Task: estimate the r²SCAN+SOC result for Lu2IrCo (space group P4/mmm).
Answer: density of states within about 0.2 eV of the Fermi level 0.374 states/eV per atom, largest spin moment on one atom 1.317 μB and largest orbital moment on one atom, in size 0.037 μB

Task: estimate the PBEsol+D3(BJ) result for alpha-cristobalite GeO2 (space group P41212).
Answer: mean electron mass 0.41 m_e